DFT results

Compound & Space group & System & Functional & Result \\
\hline
NbCu3 & P63/mmc & - & DFT-PBEsol & density of states N(E) averaged over approximately E$_{F}$ ± 0.2 eV 0.933 states/eV per atom \\
3R-NbS$_{2}$ & - & strained +2.25% in shear between [11$\bar{2}$0] and [1$\bar{1}$00] & GFN1-xTB (tight binding) & density of states N(E) averaged over approximately E$_{F}$ ± 0.2 eV 1.400 states/eV per atom; avg. Fermi velocity v$_{F}$ 1.165 10⁵ m/s; E(ε) − E(0) 0.833 meV per atom; shear stress 0.736 GPa \\
LaZn$_{4}$Pd & F$\bar{4}$3m & - & vdW-DF2 & density of states N(E) averaged over approximately E$_{F}$ ± 0.2 eV 0.567 states/eV per atom \\
Re$_{3}$S$_{3}$Se$_{2}$Te & P3m1 & - & TASK & density of states N(E) averaged over approximately E$_{F}$ ± 0.2 eV 0.510 states/eV per atom; spin polarization near E$_{F}$ 80.95 %; maximum site-projected spin moment 1.068 Bohr magnetons \\